Q: What does r2SCAN+rVV10 give for CsSc13In12Hf5Se36 (No. 2)?
A: The D_calc is 5.36 g/cm³, the energy relative to competing phases is 36 meV per atom and the cohesion energy is 4.69 eV atom⁻¹.

Task: estimate the r2SCAN result for the (201) facet of Sc4WRu5 (No. 83).
Answer: surface energy per unit area 2.48 J m-2

Experiment gives CoSe2 (phase not stated) a formation enthalpy of -118.4 kJ/mol, or -0.409 eV/atom (298.15 K, direct synthesis calorimetry).
Q: What does r2SCAN+rVV10 give for 1T-CoSe2?
A: The heat of formation is -0.31 eV atom⁻¹.

Task: estimate the r2SCAN+D4 result for Pt3AuBi5Te3 (No. 156).
Answer: Wulff-shape surface energy Σγ_hkl A_hkl/ΣA_hkl 0.61 J m-2, Wulff area ratio A_{hkl}/A_total for the dominant form 27 %, Wulff shape flatness 1.75, elongation of the Wulff polyhedron 1, sphericity of the equilibrium crystal shape 0.91 and formation energy of a 5-nanometer particle -0.136 eV atom⁻¹